Simulation summary

N6Na3TaU2 [No. 12] was studied in HSE, where its calculated bandgap equals 2.33 eV.
K3NpBr6 [P21/c] was studied in r2SCAN+U, where its calculated bandgap equals 2.85 eV.
Ca3PdBi3 [C2/m] was studied in HSE, where its calculated bandgap equals 0.00 eV.
Within HSE, FeO8P2V [No. 11] is found to have a calculated bandgap of 2.25 eV.